Calculated properties

Compound	Space group	Case	Functional	Remark	Result
MnNiN$_{2}$	I-42d, #122	Ni-site Zn, 1-in-8 replacement	optB88-vdW	doubtful: it includes the strain energy of another functional's geometry	substitution energy 0.2 eV
(110) Fe$_{2}$PtAu surface	P4/mmm, #123	3.8 Å thick film	rMS-RPBEl	doubtful: it includes the strain energy of another functional's geometry	surface energy 1.8 J/m2